formula, space group, theory, result
SrRh2SnAs, P4/nmm, DFT (r2SCAN), interband imaginary permittivity ε″ at 3 eV 8.0; interband imaginary permittivity ε″ at 5 eV 6.7
YMg6Zr, P-6m2, DFT (r2SCAN), interband imaginary permittivity ε″ at 3 eV 9.5; interband imaginary permittivity ε″ at 5 eV 6.4
ScPt5Zn4, P4/mmm, DFT (r2SCAN), interband imaginary permittivity ε″ at 0.5 eV 52; interband imaginary permittivity ε″ at 0.75 eV 59; interband imaginary permittivity ε″ at 1 eV 45; interband imaginary permittivity ε″ at 1.25 eV 38; interband imaginary permittivity ε″ at 1.5 eV 27; interband imaginary permittivity ε″ at 2 eV 16
Ti6ZnSe2, P-62m, DFT (r2SCAN), interband imaginary permittivity ε″ at 0.5 eV 64; interband imaginary permittivity ε″ at 0.75 eV 62; interband imaginary permittivity ε″ at 1 eV 45; interband imaginary permittivity ε″ at 1.25 eV 40; interband imaginary permittivity ε″ at 1.5 eV 32; interband imaginary permittivity ε″ at 2 eV 20